{"formula": "GaN", "sg": "P6_3/mmc", "xc": "r²SCAN+rVV10", "hole mass (harmonic mean over directions) [m_e]": 1.602, "experiment": "GaN (wurtzite, P63mc): hole mass = 0.8 m_e (approximate)"}